Simulation summary

crystal  space group  case  method  result
(110)-oriented Y2NiZn surface  No. 123  film thickness 9.7 Å  r2SCAN meta-GGA  near-Fermi-level density of states (DOS, window half-width ≈ 0.2 eV) 0.764 states/eV per atom
Fe2TlSnO6  R3  As substituting for Sn, 1 in 4  PBEsol+DMFT  largest screened d-shell local moment in the paramagnetic phase 4.758 Bohr magnetons; maximum instantaneous local moment of a d shell 4.782 Bohr magnetons